First-principles data

Formula  Case  Functional  Magnetic moment [Bohr magnetons per atom]
MnBi  (10-10) film, about 11 Å thick, with As for the outermost Bi  r2SCAN  1.91
Co  slab model of the (0001) surface, with a thickness of about 10 Å  PBEsol  1.65